DFT results

We ran PET-OMat-S+D3(BJ) (machine-learned potential) on a free-standing 2D crystal of Bi2Te2Se (-2% biaxial strain in its plane) and found that its E_strain is 5.626 meV per atom and its average in-plane stress (tensile positive) is -1.463 N/m. When Cu2InGaO4 (C2/m, no. 12) (+2% uniaxial strain along [001]) is calculated with r²SCAN, the E_strain is 2.711 meV per atom and the applied uniaxial stress (σ > 0 for tension) is 3.519 GPa. We ran MACE-MPA-0 (machine-learned potential) on Sc4AlN5 (Immm, no. 71) (+1.5% biaxial strain in the (001) plane) and found that its E_strain is 7.092 meV per atom and its avg. in-plane stress (+ = tension) is 6.773 GPa. When a free-standing 2D crystal of Sn2SeTe (+2% biaxial strain in its plane) is calculated with PET-OMAD-S (machine-learned potential), the E_strain is 7.916 meV per atom and the average in-plane stress (tensile positive) is 1.278 N/m. We ran LDA on Cd2SSe (P-4m2) (+1.5% biaxial strain in the (110) plane) and found that its E_strain is 1.717 meV per atom and its avg. in-plane stress (+ = tension) is 0.701 GPa. When BaZn2Sn2 (P4/nmm) (+2% biaxial strain in the (001) plane, other dimensions held) is calculated with PBEsol, the E_strain is 6.131 meV per atom and the avg. in-plane stress (+ = tension) is 2.096 GPa. We ran SevenNet-0+D3(BJ) (machine-learned potential) on NaYbS2 (R-3m) (+1% uniaxial strain along [0001]) and found that its E_strain is 0.040 meV per atom and its applied uniaxial stress (σ > 0 for tension) is 0.059 GPa. When K2Sb2Al2O7 (P-3m1) (+3.6% shear strain between [1-100] and [0001]) is calculated with r2SCAN+D3(BJ)-ATM, the E_strain is 0.926 meV per atom and the shear stress component is 0.492 GPa. When Al4Hf3C6 (R-3m, no. 166) (+1.5% biaxial strain in the (0001) plane, other dimensions held) is calculated with PET-OMat-S (machine-learned potential), the E_strain is 8.345 meV per atom and the avg. in-plane stress (+ = tension) is 7.155 GPa. When tausonite (SrTiO3) (+2.4% biaxial strain in the (001) plane) is calculated with rigid-ion Morse (force field), the E_strain is 10.33 meV per atom and the avg. in-plane stress (+ = tension) is 5.495 GPa. We ran PET-OMAD-S (machine-learned potential) on rocksalt AlAs (Fm-3m, no. 225) (-1.5% biaxial strain in the (001) plane) and found that its E_strain is 5.636 meV per atom and its avg. in-plane stress (+ = tension) is -3.468 GPa. We ran PET-MAD-S 1.6 (machine-learned potential) on Cu6SeS5 (P3m1, no. 156) (+1.5% shear strain between [0001] and [1-100]) and found that its E_strain is 0.103 meV per atom and its shear stress component is 0.164 GPa. We ran vdW-DF-cx on CaSrNF (R3m, no. 160) (+0.5% biaxial strain in the (0001) plane) and found that its E_strain is 0.468 meV per atom and its avg. in-plane stress (+ = tension) is 0.804 GPa. We ran MACE-MPA-0 (machine-learned potential) on SnGeTe2 (Cm, no. 8) (+3.6% shear strain between [001] and [010]) and found that its E_strain is 2.571 meV per atom and its shear stress component is 0.739 GPa. We ran PBE on Ni9Sn2Sb (I4/mmm) (+1.5% uniaxial strain along [100]) and found that its E_strain is 1.120 meV per atom and its applied uniaxial stress (σ > 0 for tension) is 1.753 GPa. When TaW2N3 (P-6m2, no. 187) (-1% uniaxial strain along [0001]) is calculated with CHGNet 0.3.0 (machine-learned potential), the E_strain is 1.141 meV per atom and the applied uniaxial stress (σ > 0 for tension) is -3.281 GPa. When parkerite-type Pd3Bi2Se2 (+2% biaxial strain in the (100) plane) is calculated with PET-OMat-S (machine-learned potential), the E_strain is 3.895 meV per atom and the avg. in-plane stress (+ = tension) is 1.339 GPa. When GeSiCSn (P3m1, no. 156) (+1.6% biaxial strain in the (0001) plane) is calculated with r²SCAN, the E_strain is 7.104 meV per atom and the avg. in-plane stress (+ = tension) is 3.721 GPa. When B3PSb2 (P3m1, no. 156) (+2% biaxial strain in the (0001) plane) is calculated with SevenNet-0 (machine-learned potential), the E_strain is 9.031 meV per atom and the avg. in-plane stress (+ = tension) is 4.339 GPa. When perovskite CsCdF3 (-2.4% biaxial strain in the (001) plane) is calculated with PBE, the E_strain is 8.795 meV per atom and the avg. in-plane stress (+ = tension) is -2.868 GPa. When Fe3CoPdNi7 (Pmm2) (-0.75% biaxial strain in the (001) plane) is calculated with EAM (force field), the E_strain is 0.588 meV per atom and the avg. in-plane stress (+ = tension) is -1.126 GPa. When InOBr (Pmmn, no. 59) (+4.5% uniaxial strain along [010]) is calculated with vdW-DF-cx, the E_strain is 10.48 meV per atom and the applied uniaxial stress (σ > 0 for tension) is 3.346 GPa. When Li8HfO6 (R-3, no. 148) (-1% biaxial strain in the (0001) plane) is calculated with PET-OMat-S (machine-learned potential), the E_strain is 1.149 meV per atom and the avg. in-plane stress (+ = tension) is -2.096 GPa. When TaN (I4_1md, no. 109) (-1.5% biaxial strain in the (110) plane) is calculated with PET-OMat-S (machine-learned potential), the E_strain is 10.96 meV per atom and the avg. in-plane stress (+ = tension) is -10.84 GPa.